[r2SCAN meta-GGA] Sn3In3La10 (space group P-62m, No. 189): net magnetization = 0.090 T, spin polarisation P(E_F) = 18 %
[r2SCAN meta-GGA] La4P3O4 (space group Amm2, No. 38): 450 nm reflectance = 26 %, 550 nm reflectance = 22 %, 633 nm reflectance = 18 %, 650 nm reflectance = 21 %
[r2SCAN meta-GGA] TiRhSr2O6 (space group Fm-3m, No. 225): strontium electric field gradient (V_zz) = 0.00 ×10²¹ V/m², rhodium electric field gradient (V_zz) = 0.00 ×10²¹ V/m², titanium electric field gradient (V_zz) = 0.00 ×10²¹ V/m², oxygen electric field gradient (V_zz) = 8.15 ×10²¹ V/m², oxygen electric field gradient (EFG) asymmetry parameter = 0.00, O quadrupolar coupling magnitude = 5.04 MHz
[r2SCAN meta-GGA] Sn3ZnIr2Ba2 (space group Cm, No. 8): free-carrier plasma frequency = 2.95 eV, root mean square (RMS) electron velocity on the Fermi surface = 4.53 ×10⁵ m/s, product of resistivity and mean free path = 27.0 ×10⁻¹⁶ Ω m², minimum unscreened plasma frequency = 2.01 eV, largest principal value of ω_p = 3.75 eV, product of resistivity and electron mean free path along the most favourable axis = 17.6 ×10⁻¹⁶ Ω m²